First-principles data

SCAN+rVV10 predicts that the (1 0 0) surface plane of Pt₂AgZn₂ (P4/mbm) (d_slab = 3.7 Å) has a density of states within about 0.2 eV of the Fermi level of 0.357 states/eV per atom.
DFT (PBEsol) gives the (1 0 0) surface plane of WMo₂Ge₆ (Fmmm) (d_slab = 9.3 Å) a density of states within about 0.2 eV of the Fermi level of 0.664 states/eV per atom.
r2SCAN meta-GGA gives the (110) surface of AuAg4 (I4/mmm) (4.1 Å film) a density of states within about 0.2 eV of the Fermi level of 0.338 states/eV per atom.
HSE06 hybrid DFT predicts that the (0 0 1) surface plane of Rh₄Pt (I4/m) (d_slab = 7.6 Å) has a density of states within about 0.2 eV of the Fermi level of 1.225 states/eV per atom.
optB88-vdW gives the (1 1 0) surface plane of MgIr₂In (Fm-3m) (d_slab = 8.9 Å) (remark: doubtful) a density of states within about 0.2 eV of the Fermi level of 0.692 states/eV per atom.
HSE06 hybrid DFT gives the (1 1 0) surface plane of TiVMoCo (P4mm) (d_slab = 8.5 Å) a density of states within about 0.2 eV of the Fermi level of 0.591 states/eV per atom.
DFT (PBEsol) gives the (0 0 1) surface plane of MnIr₄ (I4/m) (d_slab = 5.7 Å) (remark: not the ground state) a density of states within about 0.2 eV of the Fermi level of 1.222 states/eV per atom, a spin polarisation near the Fermi level of 11.83 % and a largest spin moment on one atom of 3.406 μB.
r²SCAN+SOC gives the (1 1 0) surface plane of ordered Hf₀.₅Ti₁.₅CN (P4mm) (d_slab = 6.5 Å) a density of states within about 0.2 eV of the Fermi level of 0.287 states/eV per atom.
r2SCAN meta-GGA gives the (0 0 1) surface plane of Pd₂NiTe₄ (C2/m) (d_slab = 11.6 Å) a density of states within about 0.2 eV of the Fermi level of 0.634 states/eV per atom.
DFT (PBEsol) gives the (0001) surface plane of Mo₂Cr (P-3m1) (d_slab = 10.6 Å) a density of states within about 0.2 eV of the Fermi level of 0.760 states/eV per atom.
r2SCAN meta-GGA predicts that a (10-10) slab of La₃CoAl₃Si₂ (ca. 12 Å thick, in the ordered crystal's own setting, outermost La sites occupied by Sc) has a density of states within about 0.2 eV of the Fermi level of 0.536 states/eV per atom.
r2SCAN meta-GGA gives the (1 0 0) surface plane of Y₆SiTe₃S₂ (C2/m) (d_slab = 10.0 Å) a density of states within about 0.2 eV of the Fermi level of 0.622 states/eV per atom.